Calculated properties

Task: estimate the r2SCAN+rVV10 result for C10H6CuN4NiS4 (P42/mmc).
Answer: mean Bader effective charge QB of Cu 1.07 e, mean Bader effective charge QB of Ni 0.54 e, mean Bader effective charge QB of N -1.31 e, mean Bader effective charge QB of H 0.15 e and mean Bader effective charge QB of S -0.09 e